Calculated properties

α-AlF3(01-12) + 1 AlF3, reaction Al* + 3 F* + Hacnac(g) → AlF2(acnac)(g) + HF(g) (acnac = 4-iminopent-2-en-2-olate) at the added Al atom (originally bonded to 5 F), 1.92 nm² cell
functional: r2SCAN+rVV10
remark: this method missed its lab check on which materials etch
overall reaction energy per atom removed: 2.43 eV

fluorinated (-111) facet of m-ZrO2 carrying 18.0 F per square nanometre, reaction Zr* + 4 F* + 4 C2H6(g) → Zr vacancy + Zr(C2H5)4(g) + 4 HF(g) at a top Zr atom (originally bonded to 6 F; already out on the surface, 6.4 Å from its lattice site), in a rebuilt form of the surface, 1.33 nm² cell
functional: rev-vdW-DF2//r2SCAN+rVV10
remark: r2SCAN+rVV10 missed its lab check on which materials etch; the surface has many rebuilt forms, and lower ones may exist; the surface is metastable, as it has a lower form
overall reaction energy per atom removed: 12.10 eV

β-ZrF4 (-111) surface, reaction Zr* + 4 F* + 4 SiI4(g) → Zr vacancy + ZrI4(g) + 4 SiFI3(g) at a top Zr atom (originally bonded to 6 F), 1.80 nm² cell
functional: HSE06-D3(BJ)//r2SCAN+rVV10
remark: r2SCAN+rVV10 missed its lab check on which materials etch
overall reaction energy per atom removed: 1.66 eV